First-principles data

Compound	System	Functional	Remark	Formation energy of the O-deficient interface from the stoichiometric one, referenced to O2 at 0 K without correction [eV per O removed]
ferroelectric o-phase (Pca21) Hf0.5Zr0.5O2 (001) layer between two grounded N-terminated TiN (111) contacts	8 cation planes thick, ordered alloy, rock-salt TiN strained to fit the film, abrupt single-domain model, polarization counted from cubic fluorite, with 1 O removed for each outermost cation at its top interface, polarized toward the top interface	PBEsol with a finer k-mesh on r²SCAN+rVV10 geometries	not checked against measurements; an electrode reconstructed; an electrode reconstructed in the reference capacitor; includes any change in the interface's reconstruction	2.43
short-circuited Mo(110)/HfO2(001)/Mo(110) capacitor with a polar Pca2_1 film	8 cation planes thick, bcc Mo strained to fit the film, abrupt single-domain model, polarization counted from cubic fluorite, with 1/2 O removed for each outermost cation at its top interface, polarized away from the top interface	r²SCAN+rVV10	not checked against measurements; includes any change in the interface's reconstruction	4.55
Rh(111)/Pca2_1-Hf0.5Zr0.5O2(111)/Rh(111) junction in short circuit	6 cation planes thick, ordered alloy, fcc Rh strained to fit the film, abrupt single-domain model, polarization counted from cubic fluorite, with 1 O removed for each outermost cation at its top interface, polarized toward the top interface	LDA on r²SCAN+rVV10 geometries	not checked against measurements; includes any change in the interface's reconstruction	4.08
a shorted capacitor of polar (Pca21) ZrO2 (001) between Mo(110) electrodes	8 cation planes thick, bcc Mo strained to fit the film, abrupt single-domain model, polarization counted from cubic fluorite, with 1/2 O removed for each outermost cation at its top interface, polarized away from the top interface	RPBE on r²SCAN+rVV10 geometries	not checked against measurements; includes any change in the interface's reconstruction	3.65
ferroelectric o-phase (Pca21) Hf0.5Zr0.5O2 (001) layer between two grounded O-terminated IrO2 (100) contacts	8 cation planes thick, ordered alloy, rutile IrO2 strained to fit the film, abrupt single-domain model, polarization counted from cubic fluorite, with 1 O removed for each outermost cation at its top interface, polarized toward the top interface	PBEsol with a finer k-mesh on r²SCAN+rVV10 geometries	not checked against measurements; some inner layers became tetragonal or distorted; an electrode reconstructed; the reference film became distorted at an interface; includes any change in the interface's reconstruction	3.46